Computed values

DFT-PBEsol predicts that trigonal Pb3S2Se (P-3m1, No. 164) (remark: doubtful) has a hole mass (harmonic mean over directions) of 0.118 m_e.
DFT (r2SCAN) gives orthorhombic Ga4Cu2YCa (Amm2, No. 38) a formation energy of -0.50 eV/atom.
DFT (r2SCAN) gives tetragonal CoTeO (P4/nmm, No. 129) (remark: doubtful) a highest zone-centre vibration of the computed cell of 501.1 cm⁻¹.
HISS gives orthorhombic Ni3MoNb2Ti6 (Cmmm, No. 65) a volume of 15.0 Å³/atom.
MS1 gives monoclinic AlInB2N4 (Pm, No. 6) (uniaxially strained by -1.5% along [001]) an energy relative to the unstrained cell of 2.616 meV/atom and a uniaxial stress, positive in tension of -5.868 GPa.
hybrid DFT (HSE06) gives hexagonal RhSrP (P63/mmc, No. 194) a density of states within about 0.2 eV of the Fermi level of 0.765 states/eV per atom.
SevenNet-l3i5 (machine-learned potential) predicts that monoclinic Al2PdCuTa2 (C2/m, No. 12) (remark: without LO-TO splitting) has a highest zone-center phonon frequency of 493 cm-1.
hybrid DFT (HSE06) gives MoSi2 (P6222) (on the lattice of CrSi2) a calculated band gap of 0.46 eV.
DFT (r2SCAN) predicts that rhombohedral K2H6GeO6 (R-3, No. 148) has a static dielectric constant of 6.2.
optPBE-vdW predicts that tetragonal LiBSnO4 (I-4, No. 82) has a shear modulus (Hill average) of 41.08 GPa, a Young's modulus (Hill average) of 105.5 GPa, an elastic constant C11 of 142.9 GPa, an elastic constant C12 of 48.25 GPa and an elastic constant C13 of 62.42 GPa.
DFT (r2SCAN) predicts that orthorhombic molybdenum(VI) sulfide (Imma, No. 74) (+2% (001) biaxial strain) has a lowest optical phonon at the zone centre (negative if imaginary) of -138.7 cm⁻¹.
DFT (r2SCAN) predicts that orthorhombic Ba4SbI4Cl (Immm, No. 71) (remark: doubtful: the cell and its end members may not have kept one structure) has an energy of mixing from Ba4SbI5 and Ba4SbCl5 in the C2/m structure of 19.30 meV/atom.
DFT (r2SCAN) predicts that MgC2 (C2/m) has a lowest optical phonon at the zone centre (negative if imaginary) of 153.0 cm⁻¹, a mean electronic relative permittivity of 4.194 and a long-wavelength refractive index (mean over directions) of 2.048.
PET-OMAD-S (machine-learned potential) predicts that LiRhIn2 (Fm-3m) has a volume of 16.6 Å³/atom.
DFT-PBEsol gives rhombohedral SrBaK2I6 (R3, No. 146) a formation energy of -1.80 eV/atom.
DFT (r2SCAN) gives Mg2Hg3STe4 (R3m) a formation energy of -0.52 eV/atom.
HISS predicts that GaAl4As4Sb (I-4m2) has a calculated smallest direct gap of 1.957 eV.
hybrid DFT (HSE06) gives rhombohedral Zn5S2SeTe2 (R3m, No. 160) a calculated smallest direct gap of 1.342 eV.
DFT (r2SCAN) gives rhombohedral Y3Sc5N8 (R-3m, No. 166) a density of 4.975 g/cm³, a mean distance to the nearest neighbour of 2.309 Å, a lattice constant a of 3.290 Å, a lattice constant c of 64.46 Å and a mean distance from the Y site to its 6 nearest neighbours of 2.386 Å.
DFT (r2SCAN) predicts that hexagonal Al3Rh (P63/mmc, No. 194) has a formation energy of -0.70 eV/atom.
HSE12 gives cubic CdRhIrTi (F-43m, No. 216) a density of states within about 0.2 eV of the Fermi level of 0.090 states/eV per atom.
DFT-PBEsol predicts that orthorhombic MgAg2GeS2Se2 (Fmm2, No. 42) has a lowest optical phonon at the zone centre (negative if imaginary) of 37.32 cm⁻¹.
hybrid DFT (HSE06) gives trigonal Zn2Au2YSr (P-3m1, No. 164) a density of states within about 0.2 eV of the Fermi level of 0.463 states/eV per atom.
DFT-PBEsol predicts that W4Nb2C3Si3 (P3m1) has a formation energy of -0.19 eV/atom.